Calculated properties

Compound; Symmetry; System; Functional; Remark; Work function φ [eV]
SnNi₂Zr(101̄0) surface; P6₃/mmc, hexagonal; d_slab = 11.0 Å; DFT (r2SCAN); -; 3.67
PtIrYSi₂(100) surface; P4/nmm, tetragonal; d_slab = 6.1 Å; HSE12; -; 4.32
Al₃CuFe₂(110) surface; P4/mmm, tetragonal; d_slab = 6.1 Å; hybrid DFT (HSE06); doubtful; 4.63
Sn₄Cu₂Au(101̄1) surface; R3̄m, rhombohedral; d_slab = 11.2 Å; HSEsol; -; 4.32
TaYGe(100) surface; P4/nmm, tetragonal; d_slab = 6.0 Å; hybrid DFT (HSE06); -; 3.82
ZrTiSe2Te2; -; sheet; DFT (r2SCAN); -; 5.16
ReMoS₂Te₂(110) surface; Imm2, orthorhombic; d_slab = 15.0 Å; DFT (r2SCAN); -; 4.68
Ga₂La₂Mg; -; (100)-oriented film, around 8 Å in thickness, indices relative to the ordered structure's axes, outermost Ga exchanged for Sn; DFT (r2SCAN); -; 2.94
TaNb4Mn5; P4/mmm; (101) surface, 11.9 Å film; DFT (PBEsol); -; 3.94
Ge₆SiC(010) surface; Cm, monoclinic; d_slab = 5.6 Å; DFT (PBEsol); -; 4.83
Ga₂Co₂Y(100) surface; I4/mmm, tetragonal; d_slab = 6.0 Å; HSEsol; -; 4.00
IrCr(112̄0) surface; P6̄m2, hexagonal; d_slab = 9.3 Å; DFT (PBEsol); -; 4.75
La₂CaP; -; (112̄0)-oriented film, around 8 Å in thickness, indices relative to the ordered structure's axes, outermost Ca exchanged for Ba; hybrid DFT (HSE06); -; 2.56
NbCu2; P6/mmm; (10-10) surface, 11.0 Å film; HISS; -; 5.15
Ti3Ru2; P4/mmm; (110) surface, 4.3 Å film; r2SCAN+D3(BJ)-ATM; -; 4.21
Pt₂SrGe(101̄0) surface; P6₃/mmc, hexagonal; d_slab = 7.5 Å; DFT (PBEsol); -; 3.74
GaAgSr₂(010) surface; Amm2, orthorhombic; d_slab = 9.1 Å; DFT (PBEsol); -; 2.86
Zr₈N₂O₃(110) surface; C2/m, monoclinic; d_slab = 5.5 Å; HSE03; -; 3.19
Bi₂Mn₂Ca(010) surface; P2₁/m, monoclinic; d_slab = 4.0 Å; DFT (r2SCAN); not the ground state; 4.25
Al₃Ni₅(100) surface; Pbam, orthorhombic; d_slab = 7.4 Å; BLYP; -; 3.79
TaHf₂S₃Se₃; -; isolated sheet; hybrid DFT (HSE06); doubtful; 4.94
Ru2CoNi2Al3; R3m; (11-20) surface, 8.2 Å film; hybrid DFT (HSE06); -; 4.73
WZrSi(001) surface; Pnma, orthorhombic; d_slab = 8.2 Å; DFT (r2SCAN); -; 4.13
WP₂(010) surface; C2/m, monoclinic; d_slab = 6.3 Å; SOGGA; -; 4.79
La2InGa; Fm-3m; (110) surface, 10.8 Å film; HSE12; -; 2.84
Cu₂MgBa(112̄0) surface; P6₃/mmc, hexagonal; d_slab = 9.0 Å; DFT (PBEsol); -; 3.03
Au₉Mg₂(001) surface; C2/m, monoclinic; d_slab = 18.7 Å; hybrid DFT (HSE06); -; 4.76
Zn₄Pt₂Ba(100) surface; P4₂/mnm, tetragonal; d_slab = 7.9 Å; r2SCAN+D3(BJ); -; 3.84
Zn₂Pd₅Si(100) surface; Pbam, orthorhombic; d_slab = 10.7 Å; HSE12s; -; 4.43
YCoAl2; -; (001) film, about 14 Å thick, with Si for the outermost Al; HISS; -; 4.39
Pd₂Ta(010) surface; Immm, orthorhombic; d_slab = 3.8 Å; HISS; -; 5.21
CoNb(001) surface; Pnma, orthorhombic; d_slab = 10.0 Å; hybrid DFT (HSE06); -; 4.00